Within r2SCAN, an unsupported Ø 1.34 nm nanowire with [100] axial orientation, made of tetragonal Os₂Al₃ [I4/mmm] (32 atoms per unit cell, composition Al₁₉Os₁₃) is found to have a fraction of bulk bonds broken in the ideal cut (bond cutoff 3.2 Å) of 19 % and a ratio of undercoordinated to total atoms N_uc/N_tot for the ideal bulk truncation of 62 %. Within r2SCAN, a phosphorus interstitial in tetragonal Ru₂Al₃ [I4/mmm] (most stable position, P coordination: 2 Al + 4 Ru, P source: P2(g)) (remark: not checked against measurements) is found to have an energy of solution ΔE_sol (ZPE not included) of 1.65 eV and a ZPE-corrected solution energy of 1.71 eV. An O atom (neighbours Zn at 1.87 Å (which has 3 O), Zn at 2.06 Å (4 O), In at 2.23 Å (5 O), In at 2.30 Å (5 O); 3.11 Å from the defect) at an O vacancy (charge +2; the missing O was bonded to 2 In and 2 Zn; nearest metals Zn at 2.3 Å, In at 2.3 Å, In at 2.4 Å, Zn at 2.9 Å and Zn at 3.2 Å) in amorphous multicomponent oxide with In, Ga and Zn cations in a mole ratio of 1:1:2 was studied in HSE06 on r2SCAN geometries (remark: such values missed their lab check; a learned potential made the glass; includes a lasting rearrangement of the glass), where its oxygen-17 quadrupolar coupling C_Q equals -2.58 MHz and its electric-field-gradient (EFG) asymmetry η equals 0.34. a bilayer of α-In2Se3-type In2Te3 (fourfold side down) in AbBcA BcCaB stacking (stacking sequence read from the bottom up, capital letters denote anions) was studied in rev-vdW-DF2 (remark: not checked against measurements; rough, as the gap is nearly or fully closed; a layer's own planes slip at some shifts, so it may keep its form only by symmetry), where its dipole potential step (upper vacuum relative to lower vacuum) equals -1383.4 mV, its interlayer shear mode of rigid layers equals 13.5 cm⁻¹ and its interlayer breathing mode of rigid layers equals 17.7 cm⁻¹.